DFT results

formula; case; theory; remark; result
H-covered Si(001)-2×1, calculated in a cell of four dimers; reaction H* + H* → H2(g) (recombinative desorption) at the two atoms of one dimer (Si-H and Si-H), 1.18 nm² cell; rev-vdW-DF2//r2SCAN+rVV10; r2SCAN+rVV10 missed its lab check on barriers; "forward activation energy 2.52 eV; reverse activation energy from the adsorbed products 0.61 eV"
amorphous SiO2 with 4.1 OH per nm²; "reaction C4H12NSi* + NH3 → C4H14N2Si + H* at a full inhibitor layer of bis(dimethylamino)dimethylsilane (bound by SiMe2(NMe2)2 + H* → SiC4H12N* + C2H7N; 2.1 per nm²), 1.45 nm² cell"; ωB97M-V//r2SCAN+rVV10; "r2SCAN+rVV10 missed its lab check on layers' densities and losses; one patch of a glass that a learned potential made; the slab has a lower form"; "transition-state energy relative to the adsorbed state 1.14 eV; ETS − E(separated reactants) 0.83 eV; reaction energy from the separated reactants to the adsorbed products 0.27 eV; ΔE, separated reactants → separated products 1.30 eV; product desorption energy 1.03 eV"